Calculations on gaseous Rh(thd)(CO)⁻ (doublet, anion of: carbonyl(2,2,6,6-tetramethyl-3,5-heptanedionato)rhodium) with ωB97X-D3(BJ) yield a zero-point energy correction of 7.900 eV.

With ωB97X-D3(BJ), we obtain for gaseous MoO2I⁺ (singlet, cation of: iododioxomolybdenum) a zero-point energy correction of 0.205 eV.

Calculations on gaseous FeF2⁺ (sextet, cation of: iron difluoride) with ωB97X-D3(BJ) yield a zero-point energy correction of 0.109 eV.

With ωB97X-D3(BJ), we obtain for gaseous MnOCl⁺ (sextet, rearranged, cation of: chlorooxomanganese) (remark: a ground state's spin is unsure) a zero-point energy correction of 0.098 eV.

Calculations on gaseous LaH(vinyl)2 (name: hydridodivinyllanthanum) with ωB97X-D3(BJ) yield a zero-point energy correction of 2.335 eV.

Calculations on gaseous Rh(C5Me5)(CO)⁺ (doublet, cation of: carbonyl(pentamethylcyclopentadienyl)rhodium) with ωB97X-D3(BJ) yield a zero-point energy correction of 6.307 eV.

With ωB97X-D3(BJ), we obtain for gaseous CuH(hfac)⁺ (singlet, rearranged, cation of: (hexafluoroacetylacetonato)hydridocopper) a zero-point energy correction of 2.167 eV.

Calculations on gaseous InMe2(NHMe)⁺ (doublet, cation of: dimethyl(methylamido)indium) with ωB97X-D3(BJ) yield a zero-point energy correction of 3.375 eV.

With ωB97X-D3(BJ), we obtain for gaseous GaMe2(SiH3)⁻ (doublet, anion of: dimethyl(silyl)gallium) a zero-point energy correction of 2.561 eV.

Calculations on gaseous SbF5⁻ (doublet, anion of: antimony pentafluoride) with ωB97X-D3(BJ) yield a zero-point energy correction of 0.258 eV, a lowest normal-mode frequency (harmonic) of 116 cm-1 and a harmonic wavenumber of the highest-frequency mode of 634 cm-1.

With ωB97X-D3(BJ), we obtain for gaseous RuOI⁺ (singlet, cation of: iodooxoruthenium) (remark: a ground state's spin is unsure) a zero-point energy correction of 0.092 eV.

With ωB97X-D3(BJ), we obtain for gaseous Ge(vinyl)4⁺ (doublet, rearranged, cation of: tetravinylgermane) a zero-point energy correction of 4.655 eV.

With ωB97X-D3(BJ), we obtain for gaseous Sn(OtBu) (name: (tert-butoxo)tin) a zero-point energy correction of 3.418 eV.

With ωB97X-D3(BJ), we obtain for gaseous TiOBr⁺ (singlet, cation of: bromooxotitanium) a zero-point energy correction of 0.114 eV.

Calculations on gaseous ScF2 (name: scandium difluoride) with ωB97X-D3(BJ) yield a zero-point energy correction of 0.092 eV.

With ωB97X-D3(BJ), we obtain for gaseous InOF⁺ (doublet, cation of: fluorooxoindium) a zero-point energy correction of 0.105 eV.

Calculations on gaseous NbO(NH2) (name: amidooxoniobium) with ωB97X-D3(BJ) yield a zero-point energy correction of 0.745 eV, a lowest normal-mode frequency (harmonic) of 208 cm-1 and a harmonic wavenumber of the highest-frequency mode of 3648 cm-1.

With ωB97X-D3(BJ), we obtain for gaseous Ga(NH2) (name: amidogallium) a zero-point energy correction of 0.634 eV.

With ωB97X-D3(BJ), we obtain for gaseous InCl2(OMe)⁺ (doublet, cation of: dichloro(methoxo)indium) a zero-point energy correction of 1.110 eV, a lowest normal-mode frequency (harmonic) of 29 cm-1 and a harmonic wavenumber of the highest-frequency mode of 3164 cm-1.

With ωB97X-D3(BJ), we obtain for gaseous La(iPr-fmd) (name: (N,N'-diisopropylformamidinato)lanthanum) (remark: a ground state's spin is unsure) a zero-point energy correction of 5.897 eV.

Calculations on gaseous BFI⁻ (singlet, anion of: fluoroiodoboron) with ωB97X-D3(BJ) yield a zero-point energy correction of 0.103 eV.

Calculations on gaseous TiCl4(NMe3)⁻ (doublet, anion of: tetrachloro(trimethylamine)titanium) with ωB97X-D3(BJ) yield a zero-point energy correction of 3.516 eV.

With ωB97X-D3(BJ), we obtain for gaseous ZrF4(NMe3) (name: tetrafluoro(trimethylamine)zirconium) a zero-point energy correction of 3.605 eV.

With ωB97X-D3(BJ), we obtain for gaseous CH2FCH2F⁻ (doublet, in loosely held pieces, anion of: 1,2-difluoroethane) (remark: the ion is at best metastable) a zero-point energy correction of 1.454 eV, a lowest normal-mode frequency (harmonic) of 42 cm-1 and a harmonic wavenumber of the highest-frequency mode of 3180 cm-1.